Calculated properties

r²SCAN with HSE06 band edges run on SnPtCa₂O₆ (space group P2₁/c), point defect Li(Ca) (remark: further charges may be stable) finished: transition level above valence band (0/-1) = 0.45 eV, transition level below conduction band (0/-1) = 2.31 eV
DD-RSH-CAM run on Li₃SbO₄ (lithium orthoantimonate) (space group P2/c), point defect V(O), site 4g at 0.26 0.14 0.02 (remark: further charges may be stable) finished: transition level above valence band (+2/0) = 3.89 eV, transition level below conduction band (+2/0) = 3.17 eV
r²SCAN+rVV10 with HSE06 band edges run on HfTl₂Se₃ (space group P2₁/m), point defect F(Se), site 2e at 0.13 0.25 0.69 finished: transition level above valence band (+1/0) = 1.01 eV, transition level below conduction band (+1/0) = 0.01 eV
PBE0 run on quartz (silica) (space group P3₂21), C(O)–C(O) center (remark: C_O–C_O(-2) has rearranged away from the named sites; C_O–C_O(-4) may not be converged) finished: transition level above valence band (-2/-4) = 8.12 eV
r²SCAN with HSE06 band edges run on GaBeCuSe₃ (space group Cm), point defect Mg(Cu) finished: transition level above valence band (+1/-1) = 1.59 eV, transition level below conduction band (+1/-1) = 0.20 eV
r²SCAN with HSE06 band edges run on YBS₃O₁₂ (space group C2/c), point defect F(O), site 8f at 0.02 0.11 0.12 finished: transition level above valence band (+1/0) = 3.22 eV, transition level below conduction band (+1/0) = 4.34 eV, transition level above valence band (0/-1) = 3.37 eV, transition level below conduction band (0/-1) = 4.20 eV
hybrid DFT (HSE06) run on Al₄SiO₈ (space group C2/m), point defect Hᵢ finished: transition level above valence band (+1/-1) = 4.19 eV, transition level below conduction band (+1/-1) = 2.44 eV
r²SCAN with HSE06 band edges run on CdCsP₃O₉ (space group Pnma), point defect Cd(Cs) finished: transition level above valence band (+1/0) = 3.76 eV, transition level below conduction band (+1/0) = 2.67 eV, transition level above valence band (0/-1) = 4.35 eV, transition level below conduction band (0/-1) = 2.07 eV